Calculated properties

According to DFT (r2SCAN), Bi7 C12 Fe8 Pr21 in Fm3̄m has an average partial charge on praseodymium by Bader partitioning of 1.45 e, an average partial charge on iron by Bader partitioning of 0.27 e, an average partial charge on carbon by Bader partitioning of -1.68 e and an average partial charge on bismuth by Bader partitioning of -1.77 e. According to DFT (r2SCAN), In1 Mg1 Pd2 in Cmcm has a 44 component of the elastic stiffness tensor in Voigt notation of 13.1 GPa, a 55 component of the elastic stiffness tensor in Voigt notation of 65.3 GPa and a 66 component of the elastic stiffness tensor in Voigt notation of 66.9 GPa. According to r²SCAN+U, Cs4MoF7 in C2/m has an electron band mass of 1.10 m₀. According to DFT (r2SCAN), Cs6U5O12(AsO4)4 in P-1 has a formation energy per atom of -2.5 eV per atom.